{"compound": "aluminum arsenide (AlAs)", "space_group": "F4̄3m", "system": "in biaxial tension in (100), equal strains in the plane, free along its normal", "method": "RPBE", "average in-plane true stress at 0.8% biaxial strain [GPa]": 0.82, "average in-plane true stress at 2% biaxial strain [GPa]": 1.98, "average in-plane true stress at 4% biaxial strain [GPa]": 3.72, "average in-plane true stress at 6% biaxial strain [GPa]": 5.26, "average in-plane true stress at 8% biaxial strain [GPa]": 6.60, "average in-plane true stress at 10% biaxial strain [GPa]": 7.80}
{"compound": "amorphous InGaZnO4", "system": "reaction Zn-O + HCl → Zn-Cl + H-O of one molecule with one Zn-O bond, at one 1.98 Å bond picked as typical, with the attacked Zn bonded to 4 O, and the leaving O to 3 Zn and 1 In at angles of 86°, 109° and 114° to the bond", "method": "PBE0-D3(BJ) on r²SCAN+rVV10 geometries", "remark": "a learned potential made the glass; the molecule falls apart with no barrier; the attacked bond doesn't fully break", "theoretical Γ-point band gap of the product supercell [eV]": 3.19}
{"compound": "initially bare Si(100), with buckled dimers (p(2×2)), after adsorbing 1.7 I per nm²", "system": "reaction I(g) → I(surface), 1.18 nm² cell", "method": "RPBE//r²SCAN+rVV10", "remark": "r2SCAN+rVV10 missed its lab check on metals", "avg. reaction energy, zero to current coverage [eV]": -2.54}
{"compound": "a-InGaZnO (In:Ga:Zn = 2:1:3)", "system": "O atom (neighbours Zn at 1.90 Å (which has 4 O), In at 2.08 Å (5 O), In at 2.15 Å (6 O), In at 2.28 Å (6 O)), defect-free, quenched sample 3, 1 eV broadening, energy scale calibrated to ZnO's measured peak", "method": "r²SCAN with a full core hole", "remark": "such values missed their lab check; a learned potential made the glass", "X-ray absorption onset E_onset at the O K edge (0.25 Mb criterion) [eV]": 531.83, "O K-edge absorption centroid position in the 528–548 eV window [eV]": 538.74, "O K-edge XANES peak energy (peak 1 of 5) [eV]": 533.6, "O K-edge photoabsorption peak location (no. 2 of 5) [eV]": 535.8, "photon energy at the 3rd of 5 O K-edge absorption maxima [eV]": 539.3, "position of the 4th of 5 absorption peaks at the O K edge [eV]": 542.9}
{"compound": "alpha-alumina", "system": "Si(Al), net spin 0 μB at charge +1 and 1 μB at charge 0", "method": "DD-r²SCAN + one-dimensional multiphonon theory with HSE06 coupling", "remark": "one charge is never the lowest (negative U); from an extrapolated curve; other routes probably dominate; such values missed their lab check badly, and real capture can be far faster", "electron capture cross-section σ_n at 300 K via direct multiphonon emission, defect charge q = +1 before capture [cm²]": 1e-15}
{"compound": "B4 zinc oxide", "system": "Liᵢ–Li(Zn) pair, charge 0, Cs symmetry, local vibrational mode: the 4th highest of 8, in a phonon gap", "method": "r²SCAN", "remark": "the structure may be metastable in r2SCAN", "4th largest fractional contribution to the mode kinetic energy among the 4 Zn neighbours 2.56 Å away from the Li of the defect": 0.03, "angle between the c axis and the displacement of the defect Li atom farther from its nearest O [degrees]": 89}
{"compound": "3C-SiC(001)-2×1:H", "system": "reaction NH2(g) + H* → NH3(g) (abstraction by a radical) at a surface Si atom, 1.52 nm² cell", "method": "HSE06-D3(BJ)//r²SCAN+rVV10", "remark": "r2SCAN+rVV10 missed its lab check on barriers; a higher saddle may lie on the way", "transition-state energy relative to the separated reactants [eV]": -0.08, "reverse activation barrier measured from the adsorbed final state [eV]": 1.15}
{"compound": "Si–O bond cleavage in Si(OSiH₃)₃-OSiH₃ (SiO₂ cluster model) by HF with HCl in aqueous solution", "system": "3 further explicit waters, etchant at 1 mol/L, its parts already together, associative path", "method": "PBE0-D3(BJ)/SMD//B3LYP-D4", "remark": "this method missed its lab check", "Δ‡G at 25 °C (greatest increase from the reactants or any preceding local minimum) [kJ/mol]": 77.6, "log10 of the Eyring rate constant per bond (s⁻¹) at 25 °C and 1 M preassociated etchant": -0.8}
{"compound": "amorphous Ga-Zn mixed oxide with a molar Ga-to-Zn ratio of 5:1", "system": "Zn atom (bonded to 5 O; 3.89 Å from the defect) at an O vacancy (charge +2; the missing O was bonded to 3 Ga; nearest metals Ga at 1.9 Å, Ga at 2.6 Å, Ga at 2.8 Å, Ga at 3.0 Å and Ga at 3.0 Å)", "method": "r²SCAN", "remark": "such values missed their lab check; a learned potential made the glass; includes a lasting rearrangement of the glass", "electric quadrupole interaction constant C_Q(⁶⁷Zn) [MHz]": 30.1, "EFG asymmetry parameter η": 0.20}
{"compound": "monoclinic HfO2", "space_group": "P21/c", "system": "Sr on Hf's site next to Ta on Hf's site, in its lowest form at each charge", "method": "HSE06", "remark": "not checked against measurements", "lowest eigenvalue of the elastic dipole tensor in charge state -1, with the Fermi level at the VBM (positive for lattice expansion) [eV]": 7.9, "second-largest principal value of the elastic dipole tensor P_ij at q = -1 with the Fermi level at the valence band edge (positive sign for expansion) [eV]": 12.7, "highest principal component of the elastic dipole tensor, P_max (charge state -1, Fermi level at the valence band maximum, positive for expansion of the host) [eV]": 19.0}
{"compound": "Al7BN8", "space_group": "Cm", "system": "Re on B's site, an ordered alloy, with the pure elements as reservoirs", "method": "HSE06", "remark": "a hybrid suits this metal reservoir poorly; not checked against measurements", "charge-state 0 formation energy (E_F at the VB maximum) [eV]": 3.79, "charge-state -1 formation energy (E_F at the VB maximum) [eV]": 7.75, "charge-state -2 formation energy (E_F at the VB maximum) [eV]": 12.25}
{"compound": "reaction of OH⁻(aq) with the low-k SiOCH model cluster Si(OH)₃-CH₃ that cleaves the Si–C bond", "system": "4 further explicit waters, etchant at 1 mol/L, associative path", "method": "DLPNO-CCSD(T)/CBS//B3LYP-D4 plus ωB97M-V/SMD solvation", "remark": "this method missed its lab check; B3LYP-D4 and ωB97M-V disagree, so the saddle may be misplaced", "Δ‡G at 25 °C (greatest increase from the reactants or any preceding local minimum) [kJ/mol]": 135.9, "log10 of the reaction rate per bond in 1/s from the Eyring equation at 25 °C with 1 M etchant": -11.0}
{"compound": "2×2-reconstructed InN(0001) with N adatoms and H termination outside the reaction site", "system": "reaction CH3* + H* → CH4(g) (recombinative desorption) at an adatom and the nearest rest atom (N-CH3 and In-H), 1.30 nm² cell", "method": "transition-state theory on r²SCAN+rVV10", "remark": "this method missed its lab check on barriers; a lower path may exist", "decadic logarithm of the kinetic constant for passing over the barrier, k in s⁻¹, at 400 °C": -15.2, "decadic logarithm of the kinetic constant for passing over the barrier, k in s⁻¹, at 550 °C": -9.9, "decadic logarithm of the kinetic constant for passing over the barrier, k in s⁻¹, at 700 °C": -6.2}
{"compound": "a-InGaZnO (In:Ga:Zn = 1:2:1)", "system": "Ga atom (bonded to 5 O; 3.70 Å from the defect) at an O vacancy holding one H (charge -1; as H on metal; the missing O was bonded to 1 In and 2 Zn; nearest metals Zn at 1.7 Å, Zn at 1.9 Å, In at 2.3 Å, Ga at 3.3 Å and Ga at 3.7 Å)", "method": "LAK on r²SCAN geometries", "remark": "such values missed their lab check; a learned potential made the glass; metals trap two of the electrons, and in HSE06 such forms are almost never as stable as charge +1; the sign means little, as η is near 1", "⁷¹Ga quadrupole coupling C_Q (eQV_zz/h) [MHz]": -15.5}
{"compound": "one Ca atom on free-standing monolayer 1T-PtSe2 with one Pt vacancy", "method": "r²SCAN+rVV10", "remark": "this method missed its lab check; the atom pulls one of the sheet's from its place", "transition-state energy for penetration relative to the free atom [eV]": -3.77, "transition-state energy for passing through the sheet, relative to bulk Ca [eV]": -1.54, "energy at the top of the pass-through path measured from the adatom state on the pristine monolayer [eV]": -0.87}
{"compound": "Cl:Si₀.₅Ge₀.₅(100)-(2×1) with both atoms of every dimer singly Cl-terminated", "system": "C atom (bonded to H and 2 C; one of 3 alike) of intact adsorbed pyridine, coverage 0.82 per nm²", "method": "HSE06 ΔSCF on r²SCAN+rVV10 geometries", "remark": "one random arrangement of the alloy; a bond of the surface opens; less sure, as electrons probably drifted into a level that the hole pulls down", "BE(C 1s) relative to E_vac of the surface prior to adsorption (single-line experimental calibration) [eV]": 291.43}